Computed values

Ba2 Pb1 S1 Sr1 Te3 (Pm) was studied in r²SCAN, where its average distance d_avg from Te to the 6 nearest atoms equals 3.396 Å and its average distance d_avg from S to the 6 nearest atoms equals 3.276 Å. Ca1 Se1 Sn1 Sr2 Te3 (Pm) was studied in r²SCAN, where its average distance d_avg from Te to the 6 nearest atoms equals 3.259 Å and its average distance d_avg from Se to the 6 nearest atoms equals 3.166 Å. Ca2 Ge2 Se1 Te3 (Pm) was studied in r²SCAN, where its average distance d_avg from Te to the 6 nearest atoms equals 3.088 Å and its average distance d_avg from Se to the 6 nearest atoms equals 2.993 Å. Bi1 La1 Na2 Te4 (P2/m) was studied in r²SCAN, where its average distance d_avg from Te to the 6 nearest atoms equals 3.241 Å. Within r²SCAN, Cd1 Pb1 Se2 Sn2 Te2 (Pmmm) is found to have an average distance d_avg from Te to the 6 nearest atoms of 3.085 Å.